Simulation summary

Task: estimate the r²SCAN-D4//ωB97X-D3(BJ) result for gaseous dmp (name: 3-dimethylaminopropyl radical) (remark: this method's mean absolute error is over its lab check's limit).
Answer: EA_ad -0.13 eV

Q: What does ωB97M-V//ωB97X-D3(BJ) give for gaseous SiHSiH (remark: not checked against measurements)?
A: The EA_ad is 0.74 eV.

Task: estimate the r²SCAN-D4//ωB97X-D3(BJ) result for gaseous HfF4(NHMe2) (name: (dimethylamine)tetrafluorohafnium) (remark: not checked against measurements; the ion is at best metastable; a dipole-bound anion wouldn't show in this basis).
Answer: EA_ad -0.24 eV

Task: estimate the ωB97M-V//ωB97X-D3(BJ) result for gaseous ZnEt2(OH2) (name: aquadiethylzinc) (remark: not checked against measurements; the ion is at best metastable; a dipole-bound anion wouldn't show in this basis).
Answer: adiabatic electron affinity (AEA) with the anion as a loose complex of fragments -0.38 eV

Task: estimate the CCSD(T)//ωB97X-D3(BJ) result for gaseous Rh(OMe) (name: methoxorhodium) (remark: not checked against measurements; a ground state's spin is unsure).
Answer: EA_ad 1.12 eV

Q: What does ωB97M-V//ωB97X-D3(BJ) give for gaseous PH(SiMe3) (name: hydrido(trimethylsilyl)phosphorus) (remark: not checked against measurements)?
A: The EA_ad is 1.67 eV.

Q: What does r²SCAN-D4//ωB97X-D3(BJ) give for gaseous GeMe3Cl (name: chlorotrimethylgermane) (remark: not checked against measurements; the ion is at best metastable; a dipole-bound anion wouldn't show in this basis)?
A: The adiabatic electron affinity (AEA) with the anion as a loose complex of fragments is -0.36 eV.

Task: estimate the ωB97M-V//ωB97X-D3(BJ) result for gaseous C2H5Br (name: bromoethane) (remark: not checked against measurements).
Answer: adiabatic electron affinity (AEA) with the anion as a loose complex of fragments 0.50 eV and VDE of the anion (dissociated into weakly bound fragments) 3.41 eV

Task: estimate the r²SCAN-D4//ωB97X-D3(BJ) result for gaseous Zr(NHMe)(OMe)3 (name: trimethoxo(methylamido)zirconium) (remark: not checked against measurements; the ion is at best metastable).
Answer: EA_ad -0.29 eV and VDE of the anion 0.63 eV

Q: What does CCSD(T)//ωB97X-D3(BJ) give for gaseous ZnMe(OiPr) (name: isopropoxo(methyl)zinc) (remark: not checked against measurements; the ion is at best metastable)?
A: The EA_ad is -0.20 eV and the VDE of the anion is 0.93 eV.

Q: What does r²SCAN-D4//ωB97X-D3(BJ) give for gaseous C3F3 (name: trifluoropropargyl radical) (remark: this method's mean absolute error is over its lab check's limit)?
A: The EA_ad is 1.83 eV.

Q: What does r²SCAN-D4//ωB97X-D3(BJ) give for gaseous GaS (name: gallium monosulfide) (remark: this method's mean absolute error is over its lab check's limit)?
A: The EA_ad is 2.66 eV.